- NH2/NH-terminated β-Si3N4(0001) with 6.0 NH2 nm⁻² and 6.0 NH nm⁻², Ni atom (in C5H5Ni; bonded to 2 C, and to 3 N of the surface) of the adsorbed product of the step N-H* + NiCp2 → N-Ni(C5H5)* + CpH, adsorbed at an areal density of 0.67/nm²: r2SCAN ΔSCF on r2SCAN+rVV10 geometries (remark: not checked against measurements; the product may have lower forms; functionals disagree widely; less sure for a transition metal in a compound) Ni 2p3/2 binding-energy shift excluding final-state relaxation, relative to Ni coordinated to 4 C in gaseous Ni(CO)4 -4.04 eV
- reactant complex of the gas-phase protolysis Ta(N(CH3)2)5 + CH3CH(CH3)OH → Ta(CH3CH(CH3)O)(N(CH3)2)4 + HN(CH3)2, 2S+1 = 1: PW6B95-D3(BJ)//ωB97X-D3(BJ) (remark: not checked against measurements) enthalpy relative to the separated reactants at 298 K -38.1 kJ/mol
- gaseous GeCl2(NEtMe), name: dichloro(ethylmethylamido)germanium: binary-encounter-Bethe (BEB) theory on G0W0 levels//ωB97X-D3(BJ) (remark: not checked against measurements) total electron ionization cross section at 10 eV 0.219 Å², total electron ionization cross section at 12 eV 0.822 Å², total electron ionization cross section at 15 eV 3.29 Å², total electron ionization cross section at 20 eV 8.29 Å², total electron ionization cross section at 30 eV 15.3 Å², total electron ionization cross section at 50 eV 20.7 Å²
- O vacancy near the interface of SiO2 on strain-relaxed Si0.25Ge0.75(001), 0.1 Å into the Si0.25Ge0.75 from interface 1, total charge 0, reaction: Si-Si + H2 → Si-H + H-Si: RPBE (remark: one path at one site in one model; may include a change elsewhere in the stack; not checked against measurements) reverse activation energy 1.80 eV
- (101)-oriented alpha-cristobalite SiO2 with a silanol number of 4.9 OH/nm2 (all single silanols), reaction O-H* + SiCl4 + NH3 → O-SiCl3* + NH3·HCl (first ligand exchange), calculated in a cell of 1.63 square nanometers: r2SCAN+rVV10 (remark: this method missed its lab check on barriers) activation energy from the adsorbed state 0.42 eV, transition-state energy relative to the separated reactants -0.80 eV, E_a,rev (from adsorbed products) 1.41 eV
- AlH(CH3)2 adsorbed on Al/Sc-terminated Al3Sc(111) precovered with 2.5 (MeCp) per nm², 2.03 nm² of surface per periodic cell: r2SCAN+rVV10//rev-vdW-DF2 (remark: the same calculation in rev-vdW-DF2 missed its lab check on clean surfaces; the surface itself rearranges; the layer rearranges into a higher form than its reference, and a lower one may exist; an adsorbed state may be short-lived; may include a further rebuilding of the surface; the clean surface's cell may differ in width) E_ads − E_ads(clean surface), positive if weaker 0.43 eV
- uncovered (110) surface of TiO2 with the rutile structure, ordered monolayer of the phosphonic acid C11H23O3P (R-PO(OH)2 → RPO3H* + H*, R = undec-10-enyl, H* on a surface anion), grafting density 3.49 molecules/nm², 2 per simulation cell: rev-vdW-DF2 (remark: this kind of calculation missed its lab check; sensitive to the slab's thickness; such changes were mostly too negative; protons moved, so the layer isn't quite the equation's product) work function change upon coating (vacuum level shift, no band bending) -1.28 eV
- amorphous In-Ga-Zn oxide (In:Ga:Zn = 1:3:6), O atom (bonded to 2 In and 2 Zn; 3.97 Å from the defect) at an O vacancy holding one H (charge -1; as H on metal; the missing O was bonded to 2 Ga and 2 Zn; nearest metals Zn at 1.8 Å, Zn at 2.2 Å, Ga at 2.7 Å, Ga at 3.1 Å and Ga at 3.4 Å): r2SCAN (remark: such values missed their lab check; a learned potential made the glass; it may ionize in a larger cell; metals trap two of the electrons, and in HSE06 such forms are almost never as stable as charge +1) ¹⁷O quadrupole coupling constant (C_Q) 2.37 MHz, asymmetry parameter of the nuclear quadrupole interaction 0.46
- CH3OH* → CH3* + OH* on CO-precovered Ir(111) (7.8 CO/nm²), 1.03 nm² of surface per periodic cell: rev-vdW-DF2 (remark: not checked against measurements; the layer rearranges into a higher form than its reference, and a lower one may exist) reaction energy for separately adsorbed reactants and products 0.35 eV
- Cl interstitial in an amorphous In-Zn mixed oxide (In:Zn = 1:5 by moles of metal), at a site where it rests at charge -1 as a chloride ion, with Cl bonded to Zn at 2.44 Å, Zn at 2.57 Å, Zn at 2.76 Å, In at 2.76 Å, Fermi level at the conduction band minimum, against ½Cl2: DD-PBE0 (remark: a learned potential made the glass; not checked against measurements; one site in one model) defect formation energy, q = -1 -0.53 eV
- a-C:H (36 at.% H, C96H54), reaction C=C + NH3 → C(NH2)-CH of one molecule with one C=C bond, at a representative double bond, C=C length 1.32 Å, attacked atom bonded to 3 C, far-end C bonded to 3 C making 116° and 126° with the bond: PBE0-D3(BJ) on r2SCAN+rVV10 geometries (remark: the same calculation in r2SCAN+rVV10 missed its lab check on reaction energies; the glass is a bond-switching model) E(product) − E(empty glass) − E(free molecule) 1.20 eV
- gas-phase reaction Y(Me-amd)3 + H2O → Y(OH)(Me-amd)2 + HMe-amd, Me-amd: N,N'-dimethylacetamidinato: ωB97M-V//PBE0-D3(BJ) (remark: not checked against measurements) reaction Gibbs free energy at 298 K and 1 bar 4 kJ/mol, reaction Gibbs free energy at 500 K and 1 bar -6 kJ/mol, reaction Gibbs free energy at 700 K and 1 bar -18 kJ/mol
- Ge(111), with one F on each top Ge atom, etch step Br2(g) → Br (on a further Ge) + Br (on the site's own Ge), with the surface's Ge-Ge and Ge-Ge (the named bond) parted (the first reaction of Br2 near the Ge-Ge back bond of (*Ge)2GeF2; once the site has reacted with 1 F2), 1.25 nm² cell: rev-vdW-DF2//r2SCAN+rVV10 (remark: r2SCAN+rVV10 missed its lab check on barriers; an adsorbed atom starts beneath the surface; another bond may react more easily) activation energy from the adsorbed state 0.69 eV, transition-state energy relative to the separated reactants 0.46 eV, reverse activation energy 1.44 eV, overall activation energy, taken as the largest climb from any state to a later one 0.69 eV
- SiH3N(CH3)2* → SiH2N(CH3)2* + H* on Co/Si-terminated CoSi(100) with 0.6 iPr-dad per nm², 1.56 nm² cell, iPr-dad: 1,4-diisopropyl-1,4-diazabutadiene: r2SCAN+rVV10//rev-vdW-DF2 (remark: the same calculation in rev-vdW-DF2 missed its lab check on clean surfaces' barriers; it may split as it lands; the slab's lower magnetic state isn't used) transition-state energy relative to the adsorbed reactant 0.25 eV
- gallium(III) nitride, B_{Ga}–V_{N} complex, charge +3, Cs symmetry, local vibrational mode: the 8th highest of 9, in a phonon gap: r2SCAN mode kinetic energy fraction on the defect B 0.22, mode kinetic energy fraction on N at 1.52 Å from the defect B atom (higher value of 2 such neighbors) 0.21, fractional contribution to the kinetic energy of the mode from one nitrogen atom located 1.53 Å from the defect boron 0.20, fraction of the mode's kinetic energy on an N atom 1.52 Å from the defect's B (smaller fraction of 2 such atoms) 0.16, angle of the mode eigenvector to the crystallographic c axis at the defect's boron atom 32 degrees
- gaseous GaC4Cl2H10N in the saturated vapor over solid Ga2(NHtBu)2Cl4, molecular crystal in the P21/c structure, primitive cell of 2 formula units: PBE0-D4//rev-vdW-DF2 (remark: the same calculation in rev-vdW-DF2 missed its lab check on differences between like compounds; melting and decomposition are ignored; this method overstates metal-organics' vapor pressures, on average over tenfold; a very soft mode may overstate the entropy and pressure) mole fraction in the saturated vapor at a total pressure of 1 Torr 5.5e-09
- tetragonal (P42/nmc) HfO2 with Ca on 3.12% of the cation sites, compensating vacancies on 1.56% of the O sites and uncompensated vacancies on 3.12% of the O sites, stress-free, one quasi-random Hf31CaO61 cell: HSE06 (remark: not checked against measurements; the tetragonal cell is distorted, and is tetragonal only on average) theoretical electronic band gap (counting any defect levels) 1.83 eV
- aqueous [Y(C10H12N2O8)(H2O)2]⁻, dodecahedral, singlet, ligand bound by 2 amine N and 4 carboxyl O; ligand, in any protonation state: ethylenediaminetetraacetate: B3LYP-D4/C-PCM with 12 explicit outer waters average Y–O bond distance for coordinated carboxy groups 2.320 Å, average Y–N(amino) bond distance 2.621 Å, average Y–O_w bond distance 2.417 Å, number of H-bonds donated by the solute to the outer waters 4, no. of H-bonds accepted from outer H₂O 10
- fluorinated wurtzite ZnO(10-10) with 11.9 F per nm², Cl atom (bonded to Hf, and to Zn of the surface) of intact adsorbed HfCl4, adsorbed at an areal density of 0.75/nm²: r2SCAN ΔSCF on r2SCAN+rVV10 geometries (remark: its lab check passed, but had no case like this; the surface is metastable, as it has a lower form; at best metastable, as a reacted form is lower; a bond of the surface opens) binding energy E_b of the chlorine 2p3/2 level with respect to the vacuum level of the surface without adsorbates (calibrated to one measured line) 205.84 eV
- Zn diffusion along the [1-210] symmetric tilt boundary with a (20-21) boundary plane in hcp Ru: RPBE (remark: the same calculation in r2SCAN missed its lab check) E_m(Zn_Ru–V_Ru) along [1-210] 1.29 eV, E_m(Zn_Ru–V_Ru) along [10-1-4] 2.63 eV
- amorphous In-Ga-Zn-O (In:Ga:Zn = 1:4:1), Ga atom (bonded to 4 O at 1.83 to 1.93 Å), defect-free, melt-quenched sample 5: HSE06 on r2SCAN geometries (remark: such values missed their lab check; a learned potential made the glass; the sign means little, as η is near 1) C_Q (e²qQ/h) of ⁷¹Ga -16.1 MHz
- clean (110)-oriented InAs surface, Hf atom (in C6H18HfN3; bonded to 3 N, and to As of the surface) of the adsorbed product of the step Hf(NMe2)4 → Hf(NMe2)3* + NMe2*, adsorbed at an areal density of 0.64/nm²: r2SCAN ΔSCF on r2SCAN+rVV10 geometries (remark: its lab check passed, but had no case like this; its calibration, in a metal, may not carry over; the product may have lower forms; less sure for a transition metal in a compound) binding energy E_b of the hafnium 4f7/2 level with respect to the vacuum level of the surface without adsorbates (calibrated to one measured line) 20.19 eV
- gaseous MoO(acac), name: (acetylacetonato)oxomolybdenum: G0W0@ωB97X-D3(BJ)//ωB97X-D3(BJ) (remark: not checked against measurements; a ground state's spin is unsure) binding energy of occupied level 1, counted from the highest, with levels of like energy grouped 6.3 eV, binding energy of occupied level 2, counted from the highest, with levels of like energy grouped 6.7 eV, binding energy of occupied level 3, counted from the highest, with levels of like energy grouped 7.4 eV, binding energy of occupied level 4, counted from the highest, with levels of like energy grouped 9.4 eV, binding energy of occupied level 5, counted from the highest, with levels of like energy grouped 10.7 eV, binding energy of occupied level 6, counted from the highest, with levels of like energy grouped 11.0 eV
- La2Hf2O7 glass, reaction Hf-O + NH3 → Hf-NH2 + H-O of one molecule with one Hf-O bond, attack on Hf with 6 O ligands, at one bond of length 2.03 Å selected for a low TS, leaving O attached to 1 Hf and 3 La at 87°, 95° and 96° relative to the bond: PBE0-D3(BJ) on r2SCAN+rVV10 geometries (remark: a learned potential made the glass; the attacked bond doesn't fully break) theoretical zone-centre energy gap of the cell at the product geometry 6.05 eV